YPaSe4 (space group C2/m), at 300 K by r2SCAN+rVV10 => lattice thermal conductivity 6.5 W/(m K), isotopically pure lattice thermal conductivity 6.6 W/(m K), lattice thermal conductivity in 100 nm grains 3.7 W/(m K), lattice thermal diffusivity 4.9 mm²/s, isochoric heat capacity 1.32 MJ/(m³ K), heat capacity weighted anharmonic linewidth percent of frequency 0.96
RbCu3Se2 (space group P-3m1), at 300 K by r2SCAN+rVV10 => lattice thermal conductivity (a) 1.5 W/(m K), lattice thermal conductivity (b) 1.5 W/(m K), lattice thermal conductivity (c) 1.1 W/(m K)
Tl3PS4 (space group Pnma, #62), temp. 300 K by r2SCAN+rVV10 => lattice thermal conductivity 0.30 W/(m K), isotopically pure lattice thermal conductivity 0.30 W/(m K), lattice thermal conductivity in 100 nm grains 0.27 W/(m K), lattice thermal diffusivity 0.21 mm²/s, isochoric heat capacity 1.43 MJ/(m³ K), heat capacity weighted anharmonic linewidth percent of frequency 6.3
LaMnSbO6 (space group P312, #149), temp. 600 K by r2SCAN+U => lattice thermal conductivity (a) 4.6 W/(m K), lattice thermal conductivity (b) 4.6 W/(m K), lattice thermal conductivity (c) 3.5 W/(m K)
ordered CaTe0.5Se0.5 (space group R-3m, #166), temp. 600 K by r2SCAN+rVV10 => lattice thermal conductivity (a) 3.1 W/(m K), lattice thermal conductivity (b) 3.1 W/(m K), lattice thermal conductivity (c) 3.4 W/(m K)
ordered Sr0.8Ca0.2F2 (space group I4/m, #87), temp. 300 K by r2SCAN meta-GGA => lattice thermal conductivity 5.0 W/(m K), isotopically pure lattice thermal conductivity 5.0 W/(m K), lattice thermal conductivity in 100 nm grains 3.7 W/(m K), lattice thermal diffusivity 2.1 mm²/s, isochoric heat capacity 2.39 MJ/(m³ K), heat capacity weighted anharmonic linewidth percent of frequency 2.7
tetragonal NbO(PO4), temp. 300 K by r2SCAN meta-GGA => lattice thermal conductivity 9.9 W/(m K), isotopically pure lattice thermal conductivity 9.9 W/(m K), lattice thermal conductivity in 100 nm grains 6.9 W/(m K), lattice thermal diffusivity 4.4 mm²/s, isochoric heat capacity 2.25 MJ/(m³ K), heat capacity weighted anharmonic linewidth percent of frequency 1.4
FeBAs2O6 (space group C2/c), at 300 K by r2SCAN+U+rVV10 => lattice thermal conductivity (a) 1.8 W/(m K), lattice thermal conductivity (b) 2.4 W/(m K), lattice thermal conductivity (c) 6.0 W/(m K)
Mg3BN3 (space group P63/m, #176), temp. 300 K by r2SCAN meta-GGA => lattice thermal conductivity 14 W/(m K), isotopically pure lattice thermal conductivity 14 W/(m K), lattice thermal conductivity in 100 nm grains 8.5 W/(m K), lattice thermal diffusivity 5.2 mm²/s, isochoric heat capacity 2.68 MJ/(m³ K), heat capacity weighted anharmonic linewidth percent of frequency 1.2
BaAl2Te4 (space group P4/nbm, #125), temp. 600 K by r2SCAN+rVV10 => lattice thermal conductivity 1.0 W/(m K), isotopically pure lattice thermal conductivity 1.0 W/(m K), lattice thermal conductivity in 100 nm grains 0.82 W/(m K), lattice thermal diffusivity 0.88 mm²/s, isochoric heat capacity 1.16 MJ/(m³ K), heat capacity weighted anharmonic linewidth percent of frequency 2.6
Ca2LaInSe4 (space group P2/m), at 600 K by r2SCAN+rVV10 (remark: These force constants put the top of the spectrum at 230 cm⁻¹, where frozen waves give 243, so the fit is doubtful) => lattice thermal conductivity 0.99 W/(m K), isotopically pure lattice thermal conductivity 1.0 W/(m K), lattice thermal conductivity in 100 nm grains 0.88 W/(m K), lattice thermal diffusivity 0.68 mm²/s, isochoric heat capacity 1.46 MJ/(m³ K), heat capacity weighted anharmonic linewidth percent of frequency 5.6
CoP2 (space group P21/c), at 600 K by r2SCAN meta-GGA => lattice thermal conductivity 25 W/(m K), isotopically pure lattice thermal conductivity 25 W/(m K), lattice thermal conductivity in 100 nm grains 17 W/(m K), lattice thermal diffusivity 8.4 mm²/s, isochoric heat capacity 3.03 MJ/(m³ K), heat capacity weighted anharmonic linewidth percent of frequency 0.42
Ba5Y8Zn4O21 (space group I4/m), at 600 K by r2SCAN meta-GGA => lattice thermal conductivity 2.0 W/(m K), isotopically pure lattice thermal conductivity 2.0 W/(m K), lattice thermal conductivity in 100 nm grains 1.8 W/(m K), lattice thermal diffusivity 0.73 mm²/s, isochoric heat capacity 2.78 MJ/(m³ K), heat capacity weighted anharmonic linewidth percent of frequency 6.4
Co4MnS8 (space group C2/m, #12), temp. 600 K by r2SCAN meta-GGA (remark: metallic, and in good metals electrons carry most of the heat; the lattice part leaves out scattering by electrons, so may be too high) => lattice thermal conductivity (a) 1.2 W/(m K), lattice thermal conductivity (b) 6.5 W/(m K), lattice thermal conductivity (c) 4.6 W/(m K)
GaTaO4 (space group C2/m, #12), temp. 600 K by r2SCAN meta-GGA => lattice thermal conductivity (a) 3.1 W/(m K), lattice thermal conductivity (b) 4.2 W/(m K), lattice thermal conductivity (c) 3.6 W/(m K)
Y3NS3 (space group Pnma, #62), temp. 300 K by r2SCAN meta-GGA => lattice thermal conductivity (a) 2.5 W/(m K), lattice thermal conductivity (b) 5.5 W/(m K), lattice thermal conductivity (c) 1.9 W/(m K)